Calculated properties

When Ba2VCrO5 (Cc) is calculated with r²SCAN, the net spin moment is 0.00 μB/atom. We ran PBEsol on Fe3Ag3Sb2 (P4mm) and found that its net spin moment is 0.86 μB/atom. When TiCrN2 (P4/mmm) (-2.4% biaxial strain in the (110) plane) is calculated with r2SCAN+rVV10, the net spin moment is 0.62 μB/atom. When VSnS4 (P-3m1) is calculated with vdW-DF, the net spin moment is 0.17 μB/atom.